DFT results

[DFT-PBEsol] ZrRhAs (No. 62) (remark: doubtful: the average over energy may be far from the value at the Fermi level itself, and can even change the other way): electronic density of states near the Fermi level (within about 0.4 eV) = 0.303 states/eV per atom
[MS-B86bl] BaCaCu2Si2 (P-3m1), Al substituting for Si, 1 in 8 (remark: doubtful): electronic density of states near the Fermi level (within about 0.4 eV) = 0.553 states/eV per atom
[BLYP] Sc2Hf2N3 (No. 2): electronic density of states near the Fermi level (within about 0.4 eV) = 0.329 states/eV per atom
[DFT-PBEsol] Sc4Co3Zn (No. 123), Al-on-Zn substitution, 1 in 4: electronic density of states near the Fermi level (within about 0.4 eV) = 0.570 states/eV per atom, near-E_F spin polarization = 7.87 %, maximum local spin moment = 0.441 Bohr magnetons
[r2SCAN+rVV10] delafossite PdCoO2 (R-3m), Sc substituting for Co, 1 in 7: electronic density of states near the Fermi level (within about 0.4 eV) = 0.184 states/eV per atom
[DFT-HSE06] Mg2MnIr5B2 (P4/mbm), neutral B-on-Mn antisite, 40-atom cell (remark: not the ground state): electronic density of states near the Fermi level (within about 0.4 eV) = 0.234 states/eV per atom, near-E_F spin polarization = 10.30 %, net magnetic moment of the simulation cell (spin only) = 11.48 Bohr magnetons, maximum local spin moment = 4.003 Bohr magnetons
[DFT-r2SCAN] TiCoGe (No. 157) (remark: doubtful: the run may have ended in a false, metastable or unconverged electronic or spin state): electronic density of states near the Fermi level (within about 0.4 eV) = 0.642 states/eV per atom, near-E_F spin polarization = -1.28 %, maximum local spin moment = 0.787 Bohr magnetons
[DFT-PBEsol] Ti3TaWC5 (No. 160): electronic density of states near the Fermi level (within about 0.4 eV) = 0.300 states/eV per atom